Compound, Space group, Functional, Computed energy gap [eV]
TiPd12Cu3, "P4/mmm, No. 123", r²SCAN, 0.00
KPbPS4, Pnma, HSE06, 3.23